Relaxed structures from a DFT study of the gas-phase insertion B(CH3)3 + SiHCl → CH3B(CH3)SiHClCH3

They can include metastable forms and fragments. Learned potentials proposed many of the starting structures.

A free molecule (1 B, 3 C, 1 Cl, 10 H and 1 Si atoms, singlet), relaxed in ωB97X-D3(BJ):
16
pbc="F F F"
C 1.482 1.072 -1.237
H 1.824 1.992 -0.72
H 1.329 1.338 -2.295
H 2.32 0.364 -1.14
B 0.188 0.641 -0.472
C -1.241 0.955 -1.042
H -2.056 1.003 -0.303
H -1.473 0.093 -1.702
H -1.276 1.847 -1.688
Si 0.29 -0.342 1.29
H -0.179 0.535 2.401
C -0.709 -1.922 1.291
H -1.768 -1.699 1.085
H -0.644 -2.43 2.265
H -0.345 -2.614 0.516
Cl 2.259 -0.832 1.752
